According to r2SCAN+rVV10, Pt on Zn's site in MgZnSe2 [P-4m2] (an ordered alloy) has a distance from the Pt atom to its nearest neighbour, Se (charge 0) of 2.48 Å, a displacement of the Pt atom from the lattice site (charge 0) of 0.36 Å, a distance from the Pt atom to its nearest neighbour, Se (charge -1) of 2.44 Å, a displacement of the Pt atom from the lattice site (charge -1) of 0.93 Å, a distance from the Pt atom to its nearest neighbour, Se (charge -2) of 2.43 Å and a displacement of the Pt atom from the lattice site (charge -2) of 1.29 Å.